Simulation summary

Within DFT-LDA, ScIn3Bi2O4 in Amm2 (remark: doubtful: the cell and its end members may not have kept one structure) is found to have an E$_{mix}$ (ref. Sc$_2$BiO$_2$ and In$_2$BiO$_2$, both I4/mmm) of 10.49 meV/atom.